{"compound": "ordered Sn0.25Si0.75", "space_group": "P3m1, trigonal", "method": "PET-MAD-S 1.6 (machine-learned potential)", "remark": "without LO-TO splitting", "top optical phonon [cm-1]": 468}
{"compound": "YCl", "space_group": "R-3m", "method": "r2SCAN+D3(BJ)", "volume [Å³/atom]": 28.0}
{"compound": "MnGeS2", "space_group": "C2/m, monoclinic", "system": "(001) biaxial strain, ε = -0.5%", "method": "hybrid DFT (HSE06)", "theoretical band gap [eV]": 1.34}
{"compound": "TaCrC2", "space_group": "P4/mmm", "method": "optB86b-vdW", "net moment [μB/atom]": 0.51}